PBE run on Mn2CoGaN [P4/mmm], +6.75% shear strain between [100] and [001] (remark: doubtful) finished: shear stress component = 4.789 GPa
PBEsol run on In5Ga3 [Pmmm], strained +4.5% in shear between [001] and [010] finished: shear stress component = 0.143 GPa
PBE run on CuCo3 [P-6m2], strained +1.12% in shear between [1-100] and [0001] (remark: doubtful) finished: shear stress component = 0.760 GPa
r²SCAN run on NaScSe2O6 [Pnma], strained +2.25% in shear between [010] and [100] finished: shear stress component = -0.053 GPa
optB88-vdW run on Y4Bi3Sb [Pm-3m], strained +4.5% in shear between [110] and [001] finished: shear stress component = 0.912 GPa
PBE+D3(BJ) run on Mo2Re2S5Se3 [Pm], +4.5% shear strain between [010] and [001] finished: shear stress component = 0.976 GPa
PBE run on CuGaAsBr [I212121], strained +2.25% in shear between [100] and [010] (remark: doubtful) finished: shear stress component = 0.739 GPa
Stillinger-Weber (force field) run on CdHg5Te6 [P31m], strained +0.75% in shear between [1-100] and [0001] finished: shear stress component = 0.105 GPa
PBEsol run on PrFe2Ge2 [I4/mmm], strained +2.25% in shear between [100] and [001] finished: shear stress component = 1.635 GPa
PBE run on SnWO5 [Pm], strained +3.6% in shear between [100] and [010] finished: shear stress component = 1.876 GPa
PBEsol run on Ge3Si2C [Cm], strained +1.5% in shear between [001] and [010] finished: shear stress component = 0.628 GPa
PBE run on Rb3CuO2 [R-3c], strained +2.25% in shear between [0001] and [11-20] (remark: doubtful) finished: shear stress component = 0.207 GPa
PBEsol run on NiCu4 [R-3m], strained +2.4% in shear between [1-100] and [0001] (remark: doubtful) finished: shear stress component = 1.282 GPa
PBE run on B2 OsSi, strained +4.5% in shear between [110] and [001] finished: shear stress component = 4.010 GPa
GFN1-xTB (tight binding) run on HfTi3O8 [P-4m2], strained +6.75% in shear between [110] and [001] finished: shear stress component = 1.951 GPa
PBE run on Sr3HfTi2O9 [P4/mmm], strained +6.75% in shear between [100] and [001] finished: shear stress component = 6.496 GPa